DFT results

Calculations on Nb replacing Bi (NbBi) in Aurivillius-phase SrBi2Ta2O9 (Cmc2_1) (atoms exchanged with reservoirs of the pure elements) with rev-vdW-DF2 with HSE06 band edges (remark: not checked against measurements) yield a formation energy with the Fermi level at midgap of -4.15 eV and a most stable charge state with the Fermi level at midgap of 2 e. With DFT (PBEsol), we obtain for the non-close-packed step running along [11-2] on the (111) surface of CoSi2 (fluorite structure, unreconstructed, full Si-Co-Si trilayer termination, single-layer step on vicinal (132), terrace width 7.5 Å, most stable edge in PBEsol at midpoint chemical potentials, lowest-coordinated edge atom 5-fold Si, 1 excess Si per period relative to bulk and terraces) (remark: the same calculation in r2SCAN+rVV10 missed its lab check) a ledge energy per edge period with μ at the mean of its pure-element bounds of 1353 meV, a formation energy per unit length of step edge (chemical potentials centered between the pure-element bounds) of 207.8 meV/Å, a step energy per repeat unit under Co-rich conditions (Δμ_Co = 0 relative to elemental Co) of 1790 meV and a step energy per repeat unit under Si-rich conditions (Δμ_Si = 0 relative to elemental Si) of 915 meV. With DFT-LDA, we obtain for Er-doped monoclinic ZrO2 (P21/c) with Er on 6.25% of cation sites and charge-compensating vacancies on 1.56% of O sites (in-plane lattice fixed to the polar phase's (001) plane at -2% biaxial strain, most stable orientation of this phase, one Zr30Er2O63 special quasirandom structure) (remark: not checked against measurements) an εr^S (static, mean) of 18.2, a static permittivity normal to the film at fixed strain, with its long axis along the film's normal and its twofold axis in the film's plane of 15.7, an average high-frequency dielectric constant ε∞ of 5.23, a lowest eigenvalue of the clamped static dielectric tensor of 15.6, a middle eigenvalue of the static dielectric tensor at fixed strain of 18.9 and a largest principal static relative permittivity ε^S of 20.0. Calculations on a Ga atom (bonded to 4 O at 1.79 to 1.98 Å) in amorphous oxide of Ga and Zn in the atomic ratio 5:1 (pristine structure from quench run 1) with r2SCAN meta-GGA (remark: such values missed their lab check; a learned potential made the glass) yield a C_Q (e²qQ/h) of ⁷¹Ga of 26.9 MHz and an EFG asymmetry parameter η of 0.28. Calculations on the reaction [C5H7O2]* + MoCl5 → Cl* + [C5H7O2]MoCl4* at a full inhibitor layer of acetylacetone (enol) (bound by Hacac → C5H7O2* + ½ H2; 3.3 per nm²) on clean (110) surface of molybdenum (1.54 nm² periodic slab model) with rev-vdW-DF2//r2SCAN+rVV10 (remark: not checked against measurements) yield an energy of the adsorbed products relative to the separated reactants of -1.19 eV. With r2SCAN-D4//ωB97X-D3(BJ), we obtain for gaseous Bi(vinyl) (name: vinylbismuth) (remark: the singlet is spin-contaminated, so the true gap is probably about twice this) a singlet–triplet electronic energy gap (ES − ET) of 0.29 eV. Calculations on the gas-phase abstraction Ru(C2H5)Cp(CO)2 + OH → Ru(C2H4)Cp(CO)2 + H2O with PW6B95-D3(BJ)//ωB97X-D3(BJ) (remark: the same calculation in ωB97M-V missed its lab check on activation energies) yield a doublet TS enthalpy relative to isolated reactants (T = 298 K) of -17.5 kJ/mol. Calculations on dissociative ionization of gaseous SeCl(SH) into Se(SH) + Cl⁺ + 2 e⁻ by electron impact with B2GP-PLYP-D3(BJ)//ωB97X-D3(BJ) (remark: not checked against measurements) yield a thermodynamic threshold energy at 0 K of 15.20 eV. With r2SCAN meta-GGA, we obtain for a Ga atom (bonded to 4 O; 3.27 Å from the defect) at interstitial H (charge +1; as a hydroxyl; nearest metals Ga at 2.3 Å, Zn at 2.6 Å, Zn at 2.8 Å, Ga at 3.3 Å and In at 3.5 Å) in low-density amorphous structure of InGaZnO4 at 5.24 grams per cubic centimetre (remark: such values missed their lab check; a learned potential made the glass) a C_Q (e²qQ/h) of ⁷¹Ga of 14.3 MHz and an EFG asymmetry parameter η of 0.57. With r2SCAN on r2SCAN+rVV10 geometries, we obtain for a Si atom (in H9NSi3; bonded to 4 H and N, and to N of the surface) of reacted trisilylamine (rearranged) on clean TiN(100) (at a coverage of 0.86/nm²) (remark: other products may be lower) an atoms-in-molecules (AIM) charge on Si in the ground state of 2.81 e, a final-state Bader charge of Si, including the core-hole charge of 1.97 e and a gain in QTAIM electron population of the adsorbate due to the core hole (exaggerates the charge transfer) of 0.71. Calculations on wurtzite InN with PBEsol (partly with r2SCAN force constants) + Boltzmann transport (3- and 4-phonon and isotope scattering) (remark: the host's gap nearly or wholly closes in this functional; only informally compared with measurements) yield a 300 K lattice thermal conductivity k⊥c of 109 W/m·K and a lattice thermal conductivity along the c axis at 300 K of 118 W/m·K. Experiment gives it a thermal conductivity of 1 W/(cm K), or 100 W/(m K) (wurtzite, 300 K). With r2SCAN+rVV10, we obtain for one Ar atom in a-Al2SiO5 (lowest-energy site in one cell, centered 2.45 Å from the nearest atom of the pristine glass, shortest contact Ar–O 2.71 Å) (remark: not checked against measurements; a learned potential made the glass) an E_sol (vs. free gas, < 0 if bound) of 0.74 eV and a ZPE correction to the solution energy of 0.03 eV. Calculations on dissociative ionization of gas-phase CBrI by electron impact to give CBr⁺ + I + 2e⁻ with CCSD(T)//ωB97X-D3(BJ) yield a thermodynamic threshold energy at 0 K of 10.61 eV. Calculations on the reaction Rh(acac)3* + H* → Rh(acac)2* + Hacac* on Al/Rh-terminated RhAl(110) (Hacac: acetylacetone (enol), acac: acetylacetonate) with rev-vdW-DF2 (remark: this method puts whole depositions too far uphill) yield a ΔE of reaction with adsorbates at infinite separation of -1.83 eV. Calculations on B migration by the interstitial mechanism in cubic Sc2O3 (Ia-3) (path: the lowest for long-range travel, charge +3) with HSE06 hybrid DFT (remark: not checked against measurements) yield an activation barrier for hopping of 2.26 eV. Calculations on Mo adatom on freestanding pristine 1H-MoS2 monolayer, biaxially stretched by 4% (at the global minimum of the potential energy surface) with r2SCAN+rVV10 yield a Mo magnetic moment (Hirshfeld) of 0.00 μB and a total spin moment of the cell of 0 μB. Calculations on an O atom (bonded to 4 Zn; 3.65 Å from the defect) at interstitial H (charge -1; as a hydroxyl; nearest metals Zn at 2.5 Å, Zn at 2.5 Å, Zn at 2.6 Å, Zn at 2.6 Å and Zn at 3.1 Å) in amorphous oxide of Ga and Zn in the atomic ratio 1:5 with HSE06 on r2SCAN geometries (remark: such values missed their lab check; a learned potential made the glass; metals trap two of the electrons, and in HSE06 such forms are almost never as stable as charge +1; includes a lasting rearrangement of the glass) yield a ¹⁷O quadrupole coupling constant (C_Q) of 1.88 MHz. Calculations on the gas-phase dissociation Si(vinyl)Cl⁻ → Si(vinyl)⁻ + Cl with ωB97M-V//ωB97X-D3(BJ) (remark: not checked against measurements) yield a ΔE of dissociation at 0 K of 4.65 eV. With transition-state theory on optB88-vdW//r2SCAN+rVV10, we obtain for tricarbonyl(trimethylenemethane)ruthenium adsorbed on a full inhibitor layer of bis(dimethylamino)dimethylsilane (bound by SiMe2(NMe2)2 + H* → SiC4H12N* + C2H7N; 1.4 per nm²) on Cu2O(100) with a bridging OH density of 5.6 nm⁻², as a model of the native oxide on Cu (1.43 nm² periodic slab model) (remark: not checked against measurements; with estimated vibrations) an Arrhenius Ea for molecular desorption at 250 °C of 0.65 eV, a log10[k_des,mol (s⁻¹)] at 150 °C of 9.8, a log10[k_des,mol (s⁻¹)] at 250 °C of 11.3 and a log10[k_des,mol (s⁻¹)] at 350 °C of 12.3. Calculations on an O vacancy (charge 0; 0.4 Å into the amorphous Al2O3 from the interface; nearest its centre are Al at 1.6 Å, In at 2.0 Å and O at 2.2 Å) in a stack of a-Al2O3/a-InGaZnO4 stack with PBEsol on HSE06 geometries (remark: atoms' shifts narrowly missed their lab check; one small model of the interface; includes a wider rearrangement of the stack) yield an initial-state O 1s BE shift due to the defect for the atom with the higher of 2 distinct values 3.1 Å from its center of -0.19 eV, a defect-induced initial-state O 1s core-level shift for one atom 3.5 Å from the defect center of -0.55 eV, a defect-induced initial-state Al 2p core-level shift for one atom 3.5 Å from the defect center of -0.09 eV, a defect-induced initial-state Zn 2p core-level shift for one atom 3.6 Å from the defect center of -0.01 eV and a defect-induced initial-state Al 2p core-level shift for one atom 3.8 Å from the defect center of -0.10 eV. With HSE06 on r2SCAN geometries, we obtain for a Zn atom (bonded to 5 O; to 4 O without the defect; 2.62 Å from the defect) at an O vacancy holding two H (charge 0; as two H on metals; the missing O was bonded to 1 Ga and 3 Zn; nearest metals Zn at 2.0 Å, Zn at 2.1 Å, Ga at 2.6 Å, Zn at 2.8 Å and Zn at 3.3 Å) in In-Ga-Zn oxide (amorphous, 1:3:6 metal atomic ratio) (remark: such values missed their lab check; a learned potential made the glass) a C_Q (e²qQ/h) of ⁶⁷Zn of -31.3 MHz. Calculations on the band of the O-H stretch of hydrogen-bonded OH bonded to three Mg (2 modes per cell) at the reacting site after the step O-H* + MoO2Cl2 → O-MoO2Cl* + HCl on hydroxylated MgO(111), with 13.1 bridging OH per nm² (0.9 nm² cell) with rev-vdW-DF2 (remark: such values missed their lab check in r2SCAN+rVV10; the product may have lower forms) yield an intensity-weighted band centre (harmonic) of 3629 cm^-1. Calculations on the reactant complex of the gas-phase reaction MoCl5 + Si(CH3)(OSiH3)3 → Mo(CH3)Cl4 + SiCl(OSiH3)3 (doublet; second reactant: a molecular model of a methyl; surface modeled: a low-k organosilicate) with PBE0-D3(BJ)//ωB97X-D3(BJ) (remark: not checked against measurements) yield a ΔH(298 K) relative to separated reactants of -38.4 kJ/mol. With r2SCAN+rVV10, we obtain for planar-constrained hexagonal h-Al0.75Sc0.25N with 33.3% of the cations replaced by Ga (fully relaxed Al20Ga16Sc12N48 supercell, one special quasi-random structure) a crystal volume per cation-sublattice site of 22.01 Å³ and a c/a of 1.288. Calculations on an In atom (bonded to 5 O and 1 H; to 5 O without the defect; 2.05 Å from the defect) at an O vacancy holding one H (charge -1; as H on metal; the missing O was bonded to 3 In and 1 Zn; nearest metals In at 1.9 Å, In at 2.2 Å, In at 2.2 Å, In at 2.4 Å and Zn at 2.9 Å) in amorphous In-Ga-Zn oxide (In:Ga:Zn = 4:2:3) with r2SCAN meta-GGA (remark: such values missed their lab check, which had only other elements; a learned potential made the glass; it may ionize in a larger cell; metals trap two of the electrons, and in HSE06 such forms are almost never as stable as charge +1) yield an indium-115 quadrupolar coupling C_Q of 269 MHz and an EFG asymmetry parameter η of 0.43. Calculations on the reaction RhCp(CO)2* → Rh(cyclo[CCHCHCHCH])(CO)2* + H* on Rh(111) with r2SCAN+rVV10//rev-vdW-DF2 (remark: this method puts whole depositions too far uphill; a ligand is bound by another atom than usual; the slab's lower magnetic state isn't used) yield a ΔE of reaction with adsorbates at infinite separation of -1.12 eV. With HSE06-D3(BJ)//r2SCAN+rVV10 with a ωB97M-V cluster correction, we obtain for the etch step (*O)3SiH + HF(g) + NH3(g) → (*O)3SiF + H2(g) + NH3(g) (HF replacing H, with NH3 as the proton's relay) on α-cristobalite SiO2(101) with 4.9 Si-H per nm² (lateral cell size: 1.63 nm²) (remark: r2SCAN+rVV10 missed its lab check on barriers; a higher saddle may lie on the way; the saddle covers only a later part of the step) an activation barrier relative to the adsorbed reactants of 0.76 eV and a transition-state energy relative to the separated reactants of -0.07 eV. With r2SCAN-D4//ωB97X-D3(BJ), we obtain for gaseous YH (name: yttrium monohydride) (remark: not checked against measurements) an IP_vert of 6.03 eV, an IE_ad of 6.03 eV, an EA_vert of 0.68 eV, an adiabatic EA of 0.80 eV and an anion VDE of 0.84 eV. Calculations on CH3CH(O)CH2N(CH2)CH2 adsorbed on Ni-terminated δ-Ni2Si(100) (axes b < a < c) with rev-vdW-DF2 (remark: this method missed its lab check) yield a reaction energy of formation from gaseous CH4, NH3, H2O and H2 of 3.72 eV. Calculations on a Mo atom (bonded to 6 C, and to 2 Al of the surface) of intact adsorbed Mo(CO)6 on clean RuAl(110) (at a coverage of 1.00/nm²) with PBEsol ΔSCF on r2SCAN+rVV10 geometries (remark: not checked against measurements; at best metastable, as a reacted form is lower; less sure for a transition metal in a compound) yield a Mo 3d5/2 core-level shift vs. Mo bonded to 6 C in gaseous molybdenum hexacarbonyl (adsorbate-free surface work function added) of -2.27 eV. With rev-vdW-DF2, we obtain for SiFI(ads) → SiF(ads) + I(ads) on Si-terminated TaSi2(10-12) a breaking Si-I bond distance at the TS of 3.05 angstrom, an imaginary frequency of the transition state (magnitude, rigid slab) of 99 cm^-1, a total net Bader charge of the adsorbed species in the TS geometry of -0.41 e and a zero-point vibrational energy correction to the forward reaction barrier of -0.01 eV. With ωB97M-V/SMD//B3LYP-D4, we obtain for the second transition state in the aqueous cleavage of the Si-O bond of Si(OH)2F-OSiH3 (a cluster model of SiO2) by HF with acetic acid (3 further explicit waters, etchant at 1 mol/L, its parts already together, associative path; at this point: H transfer) a Wiberg bond index (WBI) for the Si-O bond to the departing group of 0.44, an IAO atomic charge at the Si centre of 1.97 e and a leaving-oxygen IAO charge of -0.92 e.